Computed values

HSE06 gives substitutional Ni on the W site with an adjacent H adatom in freestanding single-layer 2H-WSe$_{2}$ (remark: a hybrid suits the metal reservoir poorly; a lower bound, as the guest's own compounds aren't counted; not checked against measurements) a formation energy when neutral (W-rich, with Ni from fcc Ni and H from H2 gas) of 3.46 eV and a formation energy when neutral (Se-rich, with Ni from fcc Ni and H from H2 gas) of 1.52 eV.

rev-vdW-DF2 predicts that S-substitutional Pt in freestanding ML 1T-SnS$_{2}$ (remark: a lower bound, as the guest's own compounds aren't counted; not checked against measurements) has a formation energy of the neutral defect under Sn-rich conditions, with μ_Pt referenced to fcc Pt of 1.12 eV and a formation energy of the neutral defect under S-rich conditions, with μ_Pt referenced to fcc Pt of 1.68 eV.

HSE06 gives freestanding monolayer h-BN with Y substituted at the B site (remark: depends on the cell's size; not checked against measurements) a charge-neutral formation energy using hcp yttrium and alpha-boron as chemical-potential references of 2.93 eV.

r2SCAN+rVV10 gives OH on S's site in free-standing monolayer MoSSe (Janus 2H) (remark: not checked against measurements) a formation energy when neutral (from O2 gas, H2 gas and α-S) of -0.40 eV.

HSE06 gives substitutional Y on the W site with an adjacent H adatom in freestanding single-layer 2H-WS$_{2}$ (remark: the same atoms are lower as another defect; not checked against measurements) a formation energy when neutral (from hcp Y, H2 gas and bcc W) of 1.37 eV.

rev-vdW-DF2 gives Al replacing one Sn atom in isolated 1L puckered SnSe (remark: a lower bound, as the guest's own compounds aren't counted; not checked against measurements) a formation energy of the neutral defect under Sn-rich conditions, with μ_Al referenced to fcc Al of 0.07 eV and a formation energy of the neutral defect under Se-rich conditions, with μ_Al referenced to fcc Al of -0.62 eV.

HSE06 predicts that substitutional Fe on the Pd site in a freestanding pentagonal PdSe$_{2}$ monolayer (remark: a hybrid suits the metal reservoir poorly; a lower bound, as the guest's own compounds aren't counted; not checked against measurements) has a formation energy of the neutral defect under Se-rich conditions, with μ_Fe referenced to bcc Fe of -0.52 eV and a formation energy of the neutral defect under Pd-rich conditions, with μ_Fe referenced to bcc Fe of 0.78 eV.